InSc₂Te (R3m), on the lattice of Sc2InSe by r²SCAN (remark: doubtful) -> avg. Fermi velocity vF 3.082 10⁵ m/s